Relaxed structures from a DFT study of an N vacancy near the interface of pseudomorphic Al0.25Ga0.75N on GaN(0001)

They can include metastable forms and reference structures, such as a clean host or a free molecule. Learned potentials proposed many of the starting structures, and made any amorphous part.

A reaction's end (Al20Ga140HN159, charge +2), relaxed in r2SCAN:
320
Lattice="12.7344 0 0 0 11.0283 0 0 0 25.7721" pbc="T T T"
N 3.185 1.827 0.661
N 6.367 1.841 0.71
N 9.549 1.839 0.665
N 12.731 1.829 0.707
N 1.589 4.594 0.746
N 4.786 4.598 0.706
N 7.957 4.596 0.709
N 11.133 4.598 0.706
N 3.191 7.361 0.706
N 6.368 7.353 0.663
N 9.548 7.355 0.708
N 12.725 7.359 0.661
N 1.593 10.107 0.71
N 4.776 10.108 0.709
N 7.96 10.109 0.709
N 11.137 10.108 0.71
Ga 1.595 0.916 1.319
Ga 4.779 0.916 1.323
Ga 7.963 0.92 1.324
Ga 11.128 0.916 1.322
Ga 3.214 3.653 1.274
Ga 6.374 3.674 1.334
Ga 9.541 3.668 1.323
Ga 12.701 3.658 1.287
Ga 4.787 6.44 1.319
Ga 7.953 6.437 1.323
Ga 11.138 6.44 1.319
Ga 1.586 6.472 1.274
Ga 3.187 9.198 1.334
Ga 6.37 9.185 1.323
Ga 9.546 9.19 1.335
Ga 12.729 9.193 1.322
N 1.593 0.919 3.288
N 4.772 0.922 3.29
N 7.96 0.921 3.288
N 11.14 0.921 3.29
N 3.2 3.665 3.287
N 6.365 3.676 3.297
N 9.551 3.674 3.29
N 12.718 3.667 3.296
N 4.777 6.435 3.287
N 7.956 6.435 3.287
N 11.143 6.435 3.287
N 1.59 6.454 3.286
N -0.001 9.187 3.29
N 3.182 9.19 3.297
N 6.367 9.189 3.287
N 9.549 9.191 3.295
Ga 1.593 4.596 3.542
Ga 3.183 1.82 3.916
Ga 6.37 1.836 3.92
Ga 9.546 1.837 3.923
Ga 12.733 1.819 3.912
Ga 4.79 4.606 3.912
Ga 7.959 4.599 3.915
Ga 11.125 4.606 3.911
Ga 3.2 7.359 3.912
Ga 6.373 7.357 3.923
Ga 9.544 7.356 3.92
Ga 12.717 7.359 3.916
Ga 1.59 10.105 3.919
Ga 4.781 10.109 3.915
Ga 7.957 10.111 3.921
Ga 11.137 10.108 3.915
N 0.011 1.842 5.876
N 3.169 1.845 5.878
N 6.363 1.841 5.88
N 9.552 1.84 5.882
N 4.762 4.604 5.875
N 7.957 4.602 5.876
N 11.152 4.604 5.875
N 0 7.336 5.877
N 3.183 7.338 5.875
N 6.363 7.352 5.881
N 9.553 7.351 5.879
N 1.591 10.108 5.881
N 4.773 10.108 5.876
N 7.958 10.11 5.879
N 11.144 10.105 5.876
H 1.605 4.606 6.074
Ga 1.591 0.907 6.538
Ga 4.793 0.904 6.527
Ga 7.957 0.915 6.524
Ga 11.123 0.901 6.527
Ga 6.387 3.671 6.526
Ga 9.527 3.671 6.527
Ga 4.788 6.441 6.537
Ga 7.958 6.44 6.525
Ga 11.128 6.441 6.537
Ga 3.19 9.208 6.528
Ga 6.372 9.191 6.524
Ga 9.543 9.189 6.524
Ga 12.727 9.208 6.528
Ga 3.323 3.597 6.589
Ga 12.581 3.588 6.594
Ga 1.592 6.59 6.589
N 1.59 0.916 8.478
N 4.771 0.921 8.471
N 7.957 0.922 8.472
N 11.145 0.92 8.472
N 0.002 3.677 8.483
N 3.178 3.678 8.48
N 6.363 3.678 8.473
N 9.552 3.678 8.471
N 1.591 6.428 8.48
N 4.774 6.433 8.477
N 7.958 6.434 8.473
N 11.14 6.433 8.478
N 0 9.186 8.473
N 3.182 9.186 8.475
N 6.365 9.192 8.472
N 9.55 9.192 8.475
Ga 0 1.816 9.142
Ga 3.182 1.819 9.138
Ga 6.368 1.836 9.125
Ga 9.547 1.837 9.123
Ga 1.592 4.595 9.139
Ga 4.789 4.607 9.14
Ga 7.959 4.599 9.126
Ga 11.123 4.607 9.142
Ga 3.2 7.357 9.141
Ga 6.373 7.358 9.124
Ga 9.543 7.356 9.127
Ga 12.716 7.358 9.139
Ga 1.59 10.102 9.13
Ga 4.779 10.108 9.126
Ga 7.957 10.112 9.123
Ga 11.138 10.108 9.126
N 0 1.836 11.075
N 3.182 1.839 11.07
N 6.365 1.836 11.069
N 9.551 1.838 11.064
N 1.593 4.596 11.069
N 4.771 4.596 11.075
N 7.96 4.596 11.07
N 11.14 4.596 11.075
N 3.182 7.348 11.075
N 9.55 7.349 11.071
N 0 7.351 11.07
N 6.366 7.352 11.066
N 1.588 10.11 11.072
N 4.775 10.111 11.07
N 7.956 10.111 11.069
N 11.145 10.111 11.07
Ga 1.592 0.917 11.729
Ga 4.776 0.919 11.724
Ga 7.959 0.919 11.72
Ga 11.136 0.918 11.724
Ga 3.184 3.674 11.729
Ga 6.369 3.674 11.713
Ga 9.546 3.672 11.724
Ga 12.732 3.675 11.718
Ga 1.589 6.435 11.729
Ga 4.779 6.436 11.727
Ga 7.956 6.434 11.722
Ga 11.14 6.436 11.728
Ga 3.183 9.193 11.715
Ga 6.367 9.189 11.721
Ga 9.548 9.191 11.71
Ga 12.732 9.191 11.726
N 6.365 3.676 13.649
N 9.55 9.19 13.648
N 1.622 0.937 13.675
N 4.743 0.937 13.672
N 7.989 0.938 13.671
N 11.111 0.937 13.673
N 3.181 3.641 13.674
N 9.55 3.641 13.672
N -0.001 3.676 13.651
N 1.56 6.45 13.674
N 4.805 6.451 13.674
N 7.927 6.451 13.672
N 11.172 6.451 13.674
N -0.001 9.154 13.674
N 3.182 9.19 13.651
N 6.365 9.155 13.671
Al 3.183 1.838 14.286
Ga 6.367 1.838 14.297
Al 9.549 1.838 14.284
Ga 12.733 1.838 14.3
Ga 1.59 4.595 14.302
Ga 4.775 4.595 14.299
Ga 7.957 4.595 14.298
Ga 11.141 4.595 14.3
Ga 3.183 7.353 14.3
Al 6.367 7.353 14.284
Ga 9.549 7.354 14.298
Al 12.733 7.352 14.286
Ga 1.591 10.108 14.3
Ga 4.774 10.109 14.298
Ga 7.958 10.11 14.296
Ga 11.14 10.109 14.298
N 3.182 1.839 16.174
N 9.55 1.838 16.172
N -0.001 1.874 16.249
N 6.366 1.874 16.247
N 1.56 4.577 16.25
N 4.805 4.577 16.248
N 7.927 4.577 16.247
N 11.173 4.577 16.248
N -0.001 7.352 16.174
N 3.182 7.388 16.249
N 6.366 7.352 16.172
N 9.55 7.388 16.247
N 1.622 10.092 16.249
N 4.743 10.091 16.247
N 7.989 10.092 16.246
N 11.111 10.091 16.248
Al 9.549 9.19 16.849
Ga 1.597 0.923 16.856
Ga 4.768 0.923 16.855
Ga 7.964 0.923 16.854
Ga 11.135 0.923 16.855
Ga 3.183 3.669 16.857
Al 6.366 3.676 16.85
Ga 9.549 3.669 16.855
Al 12.733 3.676 16.852
Ga 1.584 6.437 16.857
Ga 4.781 6.437 16.855
Ga 7.952 6.437 16.854
Ga 11.148 6.437 16.856
Al 3.183 9.19 16.851
Ga 6.366 9.183 16.854
Ga 12.733 9.183 16.855
N -0.001 3.676 18.743
N 6.365 3.676 18.74
N 3.182 9.19 18.741
N 9.549 9.19 18.739
N 1.624 0.939 18.811
N 4.741 0.938 18.81
N 7.991 0.938 18.808
N 11.109 0.938 18.81
N 3.182 3.638 18.812
N 9.55 3.638 18.809
N 1.558 6.452 18.812
N 4.807 6.452 18.811
N 7.925 6.452 18.808
N 11.175 6.452 18.811
N 6.366 9.152 18.808
N 12.733 9.152 18.81
Al 3.183 1.838 19.412
Ga 6.367 1.844 19.41
Al 9.549 1.838 19.409
Ga 12.733 1.845 19.412
Ga 1.585 4.592 19.414
Ga 4.78 4.592 19.412
Ga 7.952 4.592 19.41
Ga 11.147 4.592 19.412
Al -0.001 7.352 19.412
Ga 3.182 7.359 19.412
Al 6.367 7.353 19.409
Ga 9.549 7.359 19.41
Ga 1.596 10.106 19.41
Ga 4.769 10.106 19.41
Ga 7.963 10.106 19.41
Ga 11.135 10.106 19.41
N 3.183 1.839 21.304
N 9.549 1.838 21.3
N 0 7.352 21.304
N 6.367 7.353 21.3
N 6.367 1.876 21.37
N 12.733 1.877 21.374
N 1.558 4.576 21.377
N 4.806 4.576 21.374
N 7.925 4.577 21.37
N 11.175 4.576 21.374
N 3.182 7.39 21.374
N 9.549 7.391 21.37
N 1.623 10.091 21.37
N 4.742 10.09 21.37
N 7.991 10.091 21.37
N 11.108 10.09 21.37
Ga 1.597 0.922 21.964
Ga 4.77 0.922 21.965
Ga 7.964 0.922 21.966
Ga 11.133 0.922 21.965
Ga 3.183 3.669 21.969
Al 6.367 3.675 21.967
Ga 9.548 3.668 21.965
Al 12.733 3.676 21.972
Ga 1.584 6.437 21.969
Ga 4.782 6.438 21.964
Ga 7.952 6.437 21.965
Ga 11.146 6.438 21.964
Al 3.183 9.192 21.967
Ga 6.367 9.184 21.965
Al 9.549 9.191 21.968
Ga 12.732 9.185 21.965
N 1.625 0.937 23.929
N 4.742 0.938 23.928
N 7.993 0.939 23.929
N 11.105 0.938 23.928
N 3.182 3.637 23.94
N 9.548 3.635 23.928
N -0.001 3.676 23.876
N 6.368 3.675 23.865
N 1.556 6.453 23.94
N 4.811 6.455 23.928
N 7.923 6.453 23.928
N 11.174 6.455 23.928
N 3.183 9.193 23.865
N 6.367 9.151 23.928
N 9.549 9.191 23.865
N 12.732 9.152 23.928
Al 3.185 1.831 24.523
Ga 6.368 1.841 24.519
Al 9.548 1.838 24.53
Ga 12.731 1.834 24.511
Ga 1.588 4.593 24.52
Ga 4.786 4.596 24.511
Ga 7.955 4.594 24.519
Ga 11.137 4.596 24.511
Ga 3.19 7.361 24.511
Al 6.369 7.354 24.529
Ga 9.547 7.358 24.518
Al 12.727 7.356 24.523
Ga 1.594 10.105 24.518
Ga 4.774 10.107 24.519
Ga 7.961 10.108 24.52
Ga 11.135 10.107 24.519

A reaction's end (Al20Ga140HN159, charge +2), relaxed in r2SCAN:
320
Lattice="12.7344 0 0 0 11.0283 0 0 0 25.7721" pbc="T T T"
N 3.181 1.835 0.67
N 6.369 1.84 0.7
N 9.547 1.84 0.662
N 12.725 1.835 0.702
N 1.587 4.595 0.732
N 4.779 4.598 0.716
N 7.959 4.599 0.703
N 11.135 4.598 0.705
N 3.184 7.362 0.701
N 6.371 7.357 0.657
N 9.547 7.356 0.707
N 12.725 7.356 0.659
N 1.589 10.104 0.702
N 4.774 10.106 0.702
N 7.959 10.11 0.706
N 11.136 10.108 0.707
Ga 1.583 0.912 1.303
Ga 4.782 0.914 1.305
Ga 7.963 0.92 1.321
Ga 11.125 0.918 1.319
Ga 3.195 3.665 1.281
Ga 6.38 3.672 1.317
Ga 9.543 3.67 1.32
Ga 12.709 3.665 1.295
Ga 7.953 6.439 1.321
Ga 11.138 6.44 1.318
Ga 1.584 6.462 1.281
Ga 4.785 6.452 1.303
Ga 3.183 9.199 1.329
Ga 6.369 9.187 1.321
Ga 9.545 9.191 1.334
Ga 12.727 9.19 1.318
N 1.574 0.907 3.268
N 4.785 0.912 3.269
N 7.957 0.923 3.286
N 11.133 0.92 3.286
N 3.197 3.668 3.331
N 6.383 3.672 3.277
N 9.549 3.674 3.288
N 12.713 3.667 3.287
N 7.954 6.436 3.286
N 11.141 6.434 3.286
N 1.588 6.459 3.277
N 4.78 6.459 3.267
N 3.18 9.197 3.292
N 6.367 9.194 3.285
N 9.545 9.191 3.293
N 12.728 9.187 3.286
Ga 1.556 4.619 3.684
Ga 3.182 1.76 3.864
Ga 6.369 1.837 3.917
Ga 9.543 1.837 3.922
Ga 12.723 1.819 3.906
Ga 4.844 4.639 3.86
Ga 7.964 4.601 3.919
Ga 11.122 4.603 3.909
Ga 3.196 7.367 3.906
Ga 6.376 7.367 3.924
Ga 9.543 7.356 3.919
Ga 12.715 7.361 3.912
Ga 1.582 10.1 3.918
Ga 4.782 10.107 3.919
Ga 7.957 10.115 3.92
Ga 11.133 10.108 3.914
N 3.143 1.883 5.84
Ga 2.946 3.818 5.792
N 4.721 4.611 5.837
N 6.35 1.85 5.875
N 9.542 1.839 5.881
N 12.729 1.83 5.87
N 7.93 4.598 5.88
N 11.15 4.599 5.874
N 0.006 7.33 5.875
N 9.55 7.348 5.878
N 3.188 7.36 5.87
N 6.354 7.36 5.882
N 1.587 10.118 5.879
N 4.762 10.142 5.879
N 7.952 10.114 5.879
N 11.14 10.1 5.875
Ga 1.59 0.925 6.528
Ga 7.942 0.921 6.522
Ga 11.114 0.899 6.525
Ga 4.756 0.962 6.521
Ga 6.324 3.677 6.52
Ga 9.515 3.671 6.523
Ga 4.776 6.435 6.527
Ga 7.949 6.439 6.523
Ga 11.13 6.437 6.531
Ga 3.188 9.222 6.526
Ga 6.358 9.205 6.521
Ga 9.537 9.188 6.522
Ga 12.729 9.205 6.525
Ga 12.613 3.594 6.568
Ga 1.609 6.557 6.562
H 3.373 3.571 7.701
N 1.595 0.916 8.476
N 4.764 0.924 8.471
N 7.951 0.925 8.472
N 11.144 0.919 8.471
N 0.01 3.675 8.471
N 6.358 3.682 8.473
N 9.553 3.676 8.468
N 1.597 6.42 8.467
N 4.778 6.429 8.476
N 7.958 6.434 8.472
N 11.142 6.432 8.473
N -0.001 9.184 8.47
N 3.182 9.185 8.475
N 6.365 9.195 8.47
N 9.548 9.192 8.473
N 3.209 3.661 8.696
Ga 0.001 1.815 9.138
Ga 6.363 1.839 9.127
Ga 9.546 1.836 9.12
Ga 7.962 4.598 9.12
Ga 11.125 4.604 9.132
Ga 3.203 7.355 9.137
Ga 6.375 7.363 9.121
Ga 9.544 7.356 9.123
Ga 12.719 7.356 9.129
Ga 1.587 10.098 9.127
Ga 4.781 10.109 9.122
Ga 7.956 10.115 9.121
Ga 11.138 10.106 9.123
Ga 3.183 1.768 9.194
Ga 1.571 4.607 9.158
Ga 4.836 4.631 9.197
N 0.002 1.835 11.074
N 3.182 1.823 11.112
N 6.364 1.837 11.074
N 9.551 1.837 11.063
N 1.593 4.596 11.084
N 4.785 4.604 11.117
N 7.963 4.594 11.068
N 11.145 4.593 11.069
N 0.004 7.348 11.064
N 3.184 7.347 11.075
N 9.553 7.348 11.069
N 6.368 7.353 11.065
N 1.588 10.108 11.072
N 4.778 10.11 11.07
N 7.957 10.111 11.068
N 11.146 10.109 11.068
Ga 1.586 0.909 11.745
Ga 4.784 0.911 11.742
Ga 7.961 0.919 11.72
Ga 11.137 0.917 11.722
Ga 3.188 3.672 11.742
Ga 6.38 3.671 11.73
Ga 9.55 3.672 11.721
Ga 12.732 3.672 11.723
Ga 1.591 6.436 11.735
Ga 4.783 6.446 11.744
Ga 7.958 6.433 11.721
Ga 11.143 6.433 11.723
Ga 3.184 9.192 11.714
Ga 6.37 9.189 11.721
Ga 9.549 9.19 11.708
Ga 12.732 9.187 11.723
N 9.551 9.189 13.647
N 1.619 0.933 13.687
N 4.748 0.934 13.686
N 7.991 0.937 13.671
N 11.112 0.936 13.672
N 3.183 3.64 13.685
N 9.552 3.64 13.671
N 0 3.674 13.655
N 6.371 3.674 13.663
N 7.928 6.45 13.672
N 11.175 6.449 13.671
N 1.562 6.45 13.679
N 4.807 6.455 13.686
N 0 9.152 13.672
N 3.183 9.19 13.651
N 6.368 9.154 13.672
Al 3.184 1.835 14.292
Ga 6.371 1.836 14.307
Al 9.551 1.837 14.283
Ga 12.731 1.836 14.305
Ga 1.591 4.594 14.306
Ga 4.778 4.595 14.305
Ga 7.962 4.596 14.302
Ga 11.142 4.594 14.3
Al -0.001 7.351 14.287
Ga 3.183 7.354 14.306
Al 6.371 7.354 14.289
Ga 9.551 7.352 14.296
Ga 1.591 10.104 14.305
Ga 4.777 10.105 14.304
Ga 7.96 10.109 14.296
Ga 11.141 10.107 14.297
N 3.183 1.837 16.179
N 9.551 1.838 16.172
N 11.173 4.577 16.249
N 0 7.351 16.174
N 6.369 7.352 16.176
N 9.551 7.387 16.246
N 7.99 10.091 16.246
N 11.112 10.091 16.247
N -0.001 1.873 16.253
N 6.368 1.873 16.254
N 1.56 4.577 16.253
N 4.806 4.577 16.253
N 7.929 4.577 16.251
N 3.183 7.388 16.253
N 1.622 10.09 16.252
N 4.744 10.089 16.252
Al 9.55 9.19 16.849
Ga 1.597 0.922 16.858
Ga 4.769 0.921 16.858
Ga 7.966 0.922 16.856
Ga 11.135 0.922 16.856
Al -0.001 3.676 16.854
Ga 3.184 3.668 16.859
Al 6.368 3.676 16.853
Ga 9.551 3.668 16.856
Ga 1.584 6.436 16.859
Ga 4.782 6.437 16.858
Ga 7.954 6.437 16.856
Ga 11.148 6.436 16.856
Al 3.183 9.19 16.855
Ga 6.368 9.183 16.857
Ga 12.733 9.182 16.857
N -0.001 3.676 18.744
N 6.366 3.676 18.742
N 3.182 9.19 18.744
N 9.55 9.19 18.738
N 1.623 0.938 18.812
N 4.741 0.938 18.812
N 7.992 0.938 18.81
N 11.109 0.938 18.81
N 3.182 3.638 18.813
N 9.55 3.638 18.81
N 1.558 6.451 18.813
N 4.807 6.452 18.812
N 7.926 6.452 18.81
N 11.175 6.452 18.81
N 6.367 9.152 18.81
N 12.733 9.152 18.811
Al 3.183 1.838 19.412
Ga 6.367 1.844 19.411
Al 9.55 1.838 19.41
Ga 12.733 1.844 19.413
Ga 1.585 4.591 19.414
Ga 4.78 4.592 19.413
Ga 7.953 4.592 19.411
Ga 11.147 4.592 19.412
Al -0.001 7.352 19.411
Ga 3.183 7.358 19.413
Al 6.367 7.352 19.41
Ga 9.55 7.359 19.41
Ga 1.596 10.106 19.411
Ga 4.77 10.106 19.411
Ga 7.965 10.106 19.41
Ga 11.135 10.105 19.41
N 3.182 1.839 21.304
N 9.549 1.838 21.299
N -0.001 7.352 21.303
N 6.366 7.352 21.3
N 6.366 1.876 21.371
N 12.732 1.877 21.374
N 1.558 4.576 21.376
N 4.806 4.576 21.374
N 7.925 4.577 21.37
N 11.174 4.577 21.372
N 3.182 7.389 21.373
N 9.55 7.391 21.369
N 1.622 10.091 21.371
N 4.742 10.091 21.37
N 7.991 10.091 21.368
N 11.108 10.09 21.369
Ga 1.596 0.922 21.965
Ga 4.769 0.922 21.965
Ga 7.965 0.922 21.964
Ga 11.133 0.922 21.964
Ga 3.182 3.669 21.968
Al 6.367 3.676 21.967
Ga 9.548 3.668 21.963
Al 12.732 3.677 21.969
Ga 1.583 6.437 21.967
Ga 4.782 6.438 21.965
Ga 7.952 6.437 21.963
Ga 11.146 6.438 21.964
Al 3.182 9.192 21.965
Ga 6.367 9.184 21.963
Al 9.549 9.191 21.967
Ga 12.731 9.184 21.963
N 1.624 0.939 23.93
N 4.739 0.939 23.929
N 7.993 0.939 23.925
N 11.103 0.938 23.926
N 3.181 3.637 23.938
N 9.548 3.636 23.926
N 6.366 3.678 23.866
N 12.732 3.678 23.872
N 1.554 6.453 23.935
N 4.81 6.454 23.93
N 7.924 6.454 23.925
N 11.173 6.455 23.927
N 3.182 9.192 23.861
N 6.367 9.152 23.924
N 9.548 9.191 23.864
N 12.73 9.151 23.926
Al 3.182 1.835 24.525
Ga 6.369 1.841 24.512
Al 9.547 1.838 24.528
Ga 12.728 1.837 24.509
Ga 1.585 4.594 24.515
Ga 4.782 4.596 24.513
Ga 7.956 4.596 24.514
Ga 11.137 4.596 24.511
Ga 3.185 7.361 24.508
Al 6.37 7.356 24.524
Ga 9.547 7.359 24.517
Al 12.726 7.356 24.523
Ga 1.592 10.104 24.512
Ga 4.773 10.106 24.513
Ga 7.961 10.109 24.518
Ga 11.134 10.107 24.517

A reaction's end (Al20Ga140HN159, charge +2), relaxed in HSE06:
320
Lattice="12.7344 0 0 0 11.0283 0 0 0 25.7721" pbc="T T T"
N 3.185 1.827 0.661
N 6.367 1.841 0.709
N 9.549 1.839 0.665
N 12.731 1.829 0.705
N 1.589 4.594 0.749
N 4.787 4.598 0.704
N 7.956 4.596 0.709
N 11.133 4.598 0.705
N 3.191 7.362 0.704
N 6.368 7.353 0.664
N 9.548 7.355 0.708
N 12.725 7.36 0.66
N 1.593 10.106 0.71
N 4.775 10.108 0.709
N 7.96 10.109 0.708
N 11.137 10.108 0.709
Ga 1.595 0.916 1.316
Ga 4.779 0.916 1.32
Ga 7.962 0.92 1.322
Ga 11.128 0.916 1.32
Ga 3.216 3.652 1.269
Ga 6.375 3.674 1.333
Ga 9.541 3.668 1.32
Ga 12.699 3.657 1.284
Ga 4.787 6.44 1.316
Ga 7.953 6.437 1.32
Ga 11.138 6.44 1.316
Ga 1.586 6.474 1.269
Ga 3.187 9.198 1.333
Ga 6.37 9.185 1.321
Ga 9.546 9.19 1.334
Ga 12.729 9.193 1.319
N 1.593 0.919 3.288
N 4.772 0.922 3.289
N 7.96 0.921 3.288
N 11.14 0.922 3.289
N 3.199 3.665 3.284
N 6.365 3.676 3.297
N 9.551 3.674 3.289
N 12.719 3.667 3.294
N 4.776 6.435 3.287
N 7.956 6.435 3.287
N 11.143 6.434 3.287
N 1.589 6.454 3.284
N -0.001 9.187 3.289
N 3.182 9.19 3.297
N 6.367 9.188 3.287
N 9.549 9.191 3.295
Ga 1.593 4.596 3.526
Ga 3.183 1.821 3.913
Ga 6.37 1.836 3.918
Ga 9.546 1.837 3.921
Ga 12.733 1.82 3.91
Ga 4.789 4.606 3.91
Ga 7.959 4.599 3.913
Ga 11.126 4.605 3.91
Ga 3.199 7.359 3.91
Ga 6.372 7.357 3.921
Ga 9.544 7.356 3.918
Ga 12.717 7.359 3.913
Ga 1.59 10.105 3.917
Ga 4.781 10.109 3.913
Ga 7.957 10.111 3.919
Ga 11.137 10.108 3.913
N 0.011 1.843 5.876
N 3.17 1.844 5.878
N 6.363 1.841 5.88
N 9.553 1.841 5.882
N 4.762 4.603 5.875
N 7.958 4.602 5.876
N 11.153 4.603 5.876
N 0 7.337 5.877
N 3.182 7.338 5.876
N 6.362 7.351 5.881
N 9.553 7.35 5.879
N 1.59 10.109 5.881
N 4.774 10.107 5.876
N 7.957 10.11 5.879
N 11.143 10.105 5.876
H 1.597 4.602 6.071
Ga 1.59 0.908 6.537
Ga 4.793 0.902 6.525
Ga 7.957 0.915 6.523
Ga 11.122 0.901 6.526
Ga 6.388 3.672 6.525
Ga 9.526 3.672 6.525
Ga 4.787 6.441 6.537
Ga 7.958 6.44 6.524
Ga 11.128 6.441 6.537
Ga 3.191 9.21 6.527
Ga 6.372 9.19 6.523
Ga 9.543 9.189 6.523
Ga 12.725 9.209 6.527
Ga 3.333 3.591 6.593
Ga 12.577 3.586 6.596
Ga 1.592 6.601 6.593
N 1.59 0.916 8.478
N 4.771 0.921 8.472
N 7.957 0.922 8.472
N 11.145 0.92 8.472
N 0.001 3.676 8.484
N 3.179 3.677 8.481
N 6.362 3.678 8.474
N 9.553 3.678 8.472
N 1.591 6.429 8.481
N 4.774 6.433 8.478
N 7.958 6.434 8.473
N 11.141 6.433 8.478
N 0 9.186 8.473
N 3.182 9.186 8.475
N 6.365 9.192 8.473
N 9.55 9.191 8.475
Ga -0.001 1.816 9.143
Ga 3.182 1.818 9.14
Ga 6.368 1.836 9.125
Ga 9.547 1.837 9.122
Ga 1.592 4.595 9.138
Ga 4.79 4.607 9.142
Ga 7.959 4.599 9.126
Ga 11.123 4.607 9.143
Ga 3.2 7.358 9.142
Ga 6.373 7.358 9.124
Ga 9.543 7.356 9.127
Ga 12.715 7.359 9.14
Ga 1.589 10.102 9.13
Ga 4.78 10.108 9.126
Ga 7.957 10.112 9.123
Ga 11.138 10.108 9.126
N 0 1.836 11.077
N 3.182 1.839 11.072
N 6.365 1.836 11.07
N 9.551 1.839 11.065
N 1.593 4.596 11.07
N 4.771 4.596 11.077
N 7.96 4.596 11.071
N 11.14 4.596 11.077
N 3.182 7.349 11.077
N 9.55 7.349 11.072
N 0 7.351 11.072
N 6.365 7.352 11.067
N 1.588 10.11 11.073
N 4.775 10.111 11.071
N 7.955 10.111 11.07
N 11.145 10.111 11.071
Ga 1.593 0.918 11.73
Ga 4.776 0.919 11.725
Ga 7.96 0.919 11.72
Ga 11.136 0.919 11.725
Ga 3.184 3.673 11.729
Ga 6.369 3.674 11.713
Ga 9.546 3.672 11.725
Ga 12.732 3.675 11.718
Ga 1.589 6.435 11.73
Ga 4.78 6.436 11.729
Ga 7.956 6.435 11.723
Ga 11.14 6.436 11.729
Ga 3.183 9.193 11.715
Ga 6.367 9.189 11.722
Ga 9.548 9.191 11.71
Ga 12.732 9.191 11.727
N 9.55 9.19 13.649
N 1.621 0.936 13.677
N 4.744 0.937 13.674
N 7.988 0.937 13.672
N 11.111 0.936 13.674
N 3.181 3.642 13.676
N 9.55 3.642 13.674
N -0.001 3.676 13.652
N 6.365 3.676 13.651
N 1.56 6.449 13.676
N 4.804 6.45 13.676
N 7.928 6.45 13.674
N 11.171 6.45 13.676
N -0.001 9.155 13.675
N 3.182 9.19 13.652
N 6.365 9.156 13.673
Al 3.183 1.838 14.286
Ga 6.367 1.84 14.299
Al 9.549 1.838 14.284
Ga 12.733 1.839 14.301
Ga 1.589 4.594 14.304
Ga 4.777 4.594 14.301
Ga 7.956 4.595 14.299
Ga 11.142 4.594 14.301
Ga 3.183 7.354 14.302
Al 6.367 7.353 14.284
Ga 9.549 7.355 14.299
Al 12.733 7.352 14.287
Ga 1.592 10.108 14.302
Ga 4.773 10.108 14.3
Ga 7.959 10.109 14.297
Ga 11.139 10.108 14.3
N 3.182 1.839 16.176
N 9.55 1.838 16.174
N 6.366 1.873 16.249
N 7.928 4.577 16.249
N -0.001 7.352 16.176
N 6.366 7.352 16.174
N 9.55 7.387 16.249
N 4.744 10.092 16.249
N 7.988 10.092 16.247
N 11.111 10.092 16.249
N -0.001 1.873 16.251
N 1.56 4.578 16.252
N 4.804 4.578 16.25
N 11.172 4.578 16.25
N 3.182 7.387 16.251
N 1.621 10.092 16.251
Al 9.549 9.19 16.85
Ga 1.598 0.924 16.857
Ga 4.767 0.923 16.855
Ga 7.965 0.923 16.854
Ga 11.134 0.923 16.855
Ga 3.183 3.667 16.857
Al 6.366 3.676 16.851
Ga 9.549 3.667 16.855
Al 12.733 3.676 16.853
Ga 1.583 6.438 16.858
Ga 4.782 6.438 16.856
Ga 7.95 6.438 16.854
Ga 11.149 6.438 16.856
Al 3.183 9.19 16.852
Ga 6.366 9.182 16.854
Ga 12.733 9.182 16.856
N -0.001 3.676 18.744
N 6.365 3.676 18.742
N 3.182 9.19 18.743
N 9.549 9.19 18.741
N 1.623 0.938 18.812
N 4.742 0.938 18.811
N 7.99 0.938 18.809
N 11.109 0.938 18.811
N 3.182 3.639 18.813
N 9.55 3.639 18.81
N 1.558 6.451 18.813
N 4.806 6.452 18.812
N 7.925 6.452 18.809
N 11.174 6.452 18.812
N 6.366 9.153 18.809
N 12.733 9.152 18.811
Al 3.183 1.838 19.412
Ga 6.367 1.846 19.41
Al 9.549 1.838 19.409
Ga 12.733 1.846 19.412
Ga 1.584 4.591 19.414
Ga 4.781 4.591 19.412
Ga 7.951 4.592 19.409
Ga 11.148 4.591 19.412
Al -0.001 7.352 19.412
Ga 3.182 7.36 19.412
Al 6.367 7.353 19.409
Ga 9.549 7.36 19.41
Ga 1.597 10.105 19.41
Ga 4.768 10.105 19.41
Ga 7.964 10.106 19.41
Ga 11.134 10.105 19.41
N 3.183 1.839 21.305
N 9.549 1.838 21.301
N 0 7.352 21.305
N 6.367 7.353 21.301
N 6.367 1.875 21.37
N 12.733 1.876 21.375
N 1.558 4.577 21.378
N 4.806 4.576 21.374
N 7.926 4.577 21.37
N 11.174 4.576 21.374
N 3.182 7.389 21.375
N 9.549 7.39 21.37
N 1.623 10.091 21.371
N 4.743 10.091 21.37
N 7.99 10.091 21.37
N 11.109 10.091 21.37
Ga 1.598 0.922 21.963
Ga 4.769 0.922 21.964
Ga 7.965 0.923 21.965
Ga 11.132 0.922 21.963
Ga 3.183 3.668 21.968
Al 6.368 3.675 21.966
Ga 9.548 3.667 21.963
Al 12.733 3.676 21.971
Ga 1.583 6.438 21.968
Ga 4.784 6.439 21.963
Ga 7.951 6.437 21.964
Ga 11.147 6.438 21.963
Al 3.183 9.192 21.966
Ga 6.367 9.182 21.965
Al 9.549 9.191 21.967
Ga 12.732 9.184 21.963
N 1.625 0.937 23.928
N 4.742 0.938 23.927
N 7.992 0.939 23.928
N 11.105 0.938 23.928
N 3.182 3.637 23.941
N 9.548 3.636 23.927
N -0.001 3.677 23.877
N 6.368 3.675 23.865
N 1.557 6.452 23.941
N 4.811 6.454 23.927
N 7.924 6.452 23.928
N 11.173 6.454 23.927
N 3.183 9.193 23.865
N 6.367 9.151 23.928
N 9.549 9.191 23.865
N 12.732 9.153 23.928
Al 3.185 1.83 24.521
Ga 6.368 1.842 24.518
Al 9.548 1.838 24.529
Ga 12.731 1.834 24.509
Ga 1.587 4.593 24.518
Ga 4.787 4.596 24.509
Ga 7.954 4.594 24.517
Ga 11.137 4.596 24.509
Ga 3.19 7.362 24.509
Al 6.369 7.354 24.528
Ga 9.547 7.359 24.517
Al 12.727 7.357 24.521
Ga 1.595 10.105 24.516
Ga 4.774 10.107 24.517
Ga 7.962 10.108 24.518
Ga 11.134 10.107 24.517
